First-principles data

surface reaction CH2CHCH* + O* ⟶ CHCHCH* + OH* on the Ir(100) slab by harmonic transition-state theory on RPBE//rev-vdW-DF2 -> log10 k_fwd (s⁻¹ per site, unit coverages) at 200 °C 2.8, log10 k_fwd (s⁻¹ per site, unit coverages) at 300 °C 4.6, log10 k_fwd (s⁻¹ per site, unit coverages) at 400 °C 5.9, log10 kb (s⁻¹ per site, unit coverages) at 300 °C -0.3